DFT results

With r2SCAN meta-GGA, we obtain for LiHf3Re2 (Fd-3m, no. 227) a total magnetic moment per atom of 0.0 μ_B/atom.
With r2SCAN+rVV10, we obtain for Pca21 HfO2(210) on R-3m RbHoSe2(10-14) a work per unit area to separate the interface into two free surfaces of 1.10 J/m^2, a shortest interfacial contact distance of 2.14 Å and an interface dipole potential of 0.435 eV.
Calculations on C2/m TaSb2(001) on P63mc AlN(10-10), fit 2 with r2SCAN+rVV10 with HSE06 band edges (remark: this method failed a lab check: a barrier's change between two metals on one substrate) yield an n-type Schottky barrier of 2.15 eV and a p-type Schottky barrier of 3.49 eV.
With HSE06 + SOC, we obtain for Hg0.375Zn0.5Cd0.125Te/Hg0.375Cd0.625Se0.5625Te0.4375 on CdTe(110) a CBO (Hg0.375Cd0.625Se0.5625Te0.4375 − Hg0.375Zn0.5Cd0.125Te) of -0.529 eV, a VBO (Hg0.375Zn0.5Cd0.125Te − Hg0.375Cd0.625Se0.5625Te0.4375) of 0.232 eV, a computed energy gap of Hg0.375Zn0.5Cd0.125Te of 0.553 eV and a computed energy gap of Hg0.375Cd0.625Se0.5625Te0.4375 of 0.257 eV.